Computed values

| Crystal | Space group | Theory | Result |
|---|---|---|---|
| KMo2O2F9 | P2/c | r2SCAN+rVV10 | CBM effective mass 21.00 m_0 |
| Tl6TeO6 | R-3 | r2SCAN shifted to the HSE06 gap | ordinary-ray index of refraction at a wavelength of 589 nm 2.87; refractive index n in the crystallographic c direction at λ = 589 nm 2.79 |
| Cs2SeBr2Cl4 | I4/mmm | r2SCAN+rVV10 | CBM effective mass 0.54 m_0 |
| Ag2Zn3Al7 | P2/m | r²SCAN | imaginary dielectric function ε2 (interband only) at 3 eV 9.6; imaginary dielectric function ε2 (interband only) at 5 eV 2.0 |